Calculated properties

We ran r2SCAN on a CoFe6Mn(01-12) slab (R-3m) and found that its specific surface energy is 2.60 J/m2.

When Zr5TaSb3 (Immm) is calculated with r2SCAN, the surface energy weighted by Wulff facet area fractions is 1.37 J/m2, the fraction of the Wulff shape covered by the predominant {hkl} family is 50 %, the flatness of the minimum-surface-energy crystal shape is 1.05, the elongation of the equilibrium morphology is 1.07, the Wadell sphericity of the Wulff polyhedron is 0.91 and the E_form (5 nm NP) is -0.425 eV/atom.